First-principles data

[r2SCAN] amorphous phase of InGaZnO₄ (3 K/ps quench), Zn atom (bonded to 4 O; 2.17 Å from the defect) at an O vacancy (charge +2; the missing O was bonded to 1 In, 1 Ga and 1 Zn; nearest metals Zn at 2.2 Å, Ga at 2.5 Å, In at 2.7 Å, Ga at 3.2 Å and In at 3.4 Å) (remark: not checked against measurements; a learned potential made the glass; without the cell's charged background, about 0.2 eV higher per unit of positive charge; with the core hole its sign may differ): initial-state Zn 1s core-level binding energy shift relative to the Zn average in the defect-free film = 1.06 eV, initial-state contribution to the Zn 1s binding energy shift, referenced to the same atom with no defect present = 1.07 eV
[RPBE at r2SCAN's lattice] diamond cubic Si in Fd-3m, interstitial H, charge -1, C3v symmetry, local vibrational mode: the 2nd highest of 2, a bend or wag of H across its bond to Si, 2-fold degenerate (remark: may depend on the cell's size and k-points): wave number within the harmonic approximation = 726 cm-1
[PBE0-D3(BJ)//ωB97X-D3(BJ)] the gas-phase dissociative ionization e⁻ + Hf(NEtMe)2 → Hf(NEtMe) + NEtMe⁺ (rearranged) + 2 e⁻ (remark: not checked against measurements): 0 K thermochemical limit for the reaction = 8.96 eV
[transition-state theory on ωB97M-V//r2SCAN+rVV10] amorphous SiO2 with 4.1 OH per nm², reaction O-H* + BuCN → O-(BuCN·H)* (BuCN = pentanenitrile), 1.45 nm² cell, gas at 10 Pa (remark: r2SCAN+rVV10 missed its lab check on sticking probabilities; a lower path may exist; one patch of a glass that a learned potential made; the slab has a lower form): Arrhenius activation energy for reaction from the adsorbed state (250 °C) = 2.03 eV, log10[k(250 °C)/s⁻¹] for the adsorbed precursor state reacting = -6.8, log10 of the rate constant of the reverse reaction in s⁻¹ at 250 °C = 2.5, log10 of the forward rate per site in s⁻¹ at 250 °C, ignoring the reverse reaction = -9.6
[LC-ωPBE-D3(BJ)/SMD//B3LYP-D4] process SiH₂F(SiH₃) + H₂O₂ → SiH₂F(OSiH₃) + H₂O in the aqueous phase, in pure water, 1 M undissociated molecules, continuum solvation only (remark: checked against only a few measurements): free-energy change ΔG from reactants to products at 25 °C = -523.8 kJ/mol
[rev-vdW-DF2] cluster of 5 copper atoms on an octahedrally coordinated (1T) SnS₂ monolayer, lowest-energy structure found, unreacted with the surface (remark: the same calculation in r2SCAN+rVV10 missed its lab check; a much lower form may have been missed; rests on an intact structure that is metastable against reacting with the surface): dissociation energy into adsorbed 3-atom and 2-atom clusters = 0.54 eV
[PBEsol ΔSCF on r2SCAN geometries] 4H-SiC, fluorine interstitial paired with carbon-site chlorine, 4H polytype, charge 0, on the C site with 4 Si at 1.88 to 1.90 Å, atom: F with 3 Si at 1.75 to 2.11 Å and 1 Cl at 2.19 Å, part of the defect (remark: such values missed their lab check, which had only other elements): F 1s BE shift referenced to the fluorine-on-carbon defect with charge +1 = -2.04 eV
[PBEsol] polar orthorhombic (Pca21) HfO2 with Sc on 3.12% of the cation sites and F on 1.56% of the anion sites, stress-free, one quasi-random Hf31ScO63F cell, uniform polarization reversal with the polar and spacer layers swapping roles (remark: not checked against measurements; another path to the same state is lower): ferroelectric switching barrier = 94.8 meV per formula unit